With PET-OMat-S (machine-learned potential), we obtain for CuCrAsBr in R3m an elastic constant C44 of 16.58 GPa, a Poisson's ratio (Hill average) of 0.345, a longitudinal speed of sound in a polycrystal of 3.687 km/s, a transverse speed of sound in a polycrystal of 1.792 km/s and an elastic Debye temperature of 218.4 K.

With PBEsol, we obtain for the ordered Hf<sub>0.5</sub>Ti<sub>0.5</sub>Si<sub>2</sub> (010) surface in Amm2 (3.6 Å slab) a mean distance to the nearest neighbour of 2.439 Å, a distance between the film's outermost nuclei of 2.801 Å and a shortest distance between two atoms of 2.361 Å.

With PBEsol, we obtain for the AgIn (11-20) surface in P-6m2 (11.1 Å slab) a density of states within about 0.2 eV of the Fermi level of 0.381 states/eV per atom.

Calculations on the NaLiGa<sub>2</sub>Te<sub>4</sub> (100) surface in I-4 (13.5 Å slab) with HSE06@PBE yield an electron affinity of 3.52 eV.

With RPBE, we obtain for the Al<sub>Au</sub><sup>0</sup> defect in delafossite AuAlO<sub>2</sub> in R-3m (supercell of 28 atoms) a density of states within about 0.4 eV of the Fermi level of 0.096 states/eV per atom.

With PBEsol, we obtain for the AuCu<sub>2</sub>Al (110) surface in Pmmm (6.6 Å slab) a surface energy of 1.13 J/m².

Calculations on zinc-blende aluminum antimonide with PBE+D3(BJ) yield a longitudinal speed of sound in a polycrystal of 4.793 km/s, a transverse speed of sound in a polycrystal of 2.686 km/s and an elastic Debye temperature of 288.2 K. Experiment gives it a longitudinal speed of sound of 4.91 km/s, a transverse speed of sound of 2.84 km/s and a Debye temperature of 292 K (zincblende, 300 K).

With r2SCAN, we obtain for the (100) surface of NiZnAl4 in I422 (12.1 Å film) a mean distance to the nearest neighbour of 2.435 Å, a distance between the film's outermost nuclei of 10.57 Å and a shortest distance between two atoms of 2.357 Å.

Calculations on the Ga<sub>Co</sub> defect in fcc cobalt (sublattice concentration 1/27) with PBE yield a density of states within about 0.4 eV of the Fermi level of 1.124 states/eV per atom, a spin polarisation near the Fermi level of -65.13 %, a net spin moment of the cell of 41.38 μB and a largest spin moment on one atom of 1.670 μB.

Calculations on BiAsSb2S2Te4 in Cm with SevenNet-l3i5+D3(BJ) (machine-learned potential) yield a volume of 29.0 Å³ per atom.

With r2SCAN, we obtain for CoNiGeSi in Pmm2 a volume of 11.9 Å³ per atom.

Calculations on a (100)-cut slab of PtGe<sub>2</sub> (platinum digermanide) (thickness ≈ 12 Å, Pb substituted for the outermost Ge) with PBE yield a mean distance to the nearest neighbour of 2.555 Å, a height between the outermost atoms of 11.78 Å and a distance from a replaced site to the nearest atom of the rest of the film of 2.862 Å.

With PBE, we obtain for the tetragonal strontium hafnate (100) surface (11.6 Å slab) a mean distance to the nearest neighbour of 2.134 Å, a distance between the film's outermost nuclei of 10.63 Å and a shortest distance between two atoms of 1.946 Å.

Calculations on the Si<sub>2</sub>CGe (100) surface in Pmn2<sub>1</sub> (6.5 Å slab) with PBE yield a calculated smallest direct gap of 0.688 eV.

With LDA, we obtain for a 2D sheet of MnFePBr in Pmm2 (number of layers: 2) (remark: doubtful) a work function of 5.28 eV.

Calculations on the Si<sub>Ge</sub><sup>0</sup> defect (site 2 of 4) in ordered Sn<sub>0.125</sub>Si<sub>0.375</sub>Ge<sub>0.5</sub> in Cm (supercell of 32 atoms) with PBE yield a mean outward shift of the defect site's first shell of neighbours of -0.039 Å and a largest shift of a host atom of 0.048 Å.